Q: What does B3LYP-D4/C-PCM with no outer waters give for [Zn(C$_{5}$H$_{7}$O$_{2}$)(H$_{2}$O)$_{4}$]⁺(aq) (octahedral, singlet, ligand bound by 2 carbonyl O; ligand, in any protonation state: acetylacetonate)?
A: The bond length from Zn to the ligand's carbonyl O is 2.031 Å, the shortest bond length from Zn to water is 2.148 Å and the longest bond length from Zn to water is 2.188 Å.